{"compound": "tantalum nitride (TaN)", "space_group": "Fm3̄m", "system": "freestanding [110]-oriented nanowire, 0.42 nm in diameter,, 4 atoms per repeat, as Ta2N2, in a competing nonmagnetic state", "method": "RPBE on rescaled r2SCAN geometries", "remark": "not checked against measurements; another spin state competes", "ballistic conductance per unit cross-sectional area along the wire at 300 K [×10¹⁵ S/m²]": 2.67}